[r2SCAN with hybrid band edges] amorphous AlN on a GaSb substrate (remark: a learned potential made the glass; this method failed its lab check): electron barrier = 1.417 eV, hole barrier = 1.705 eV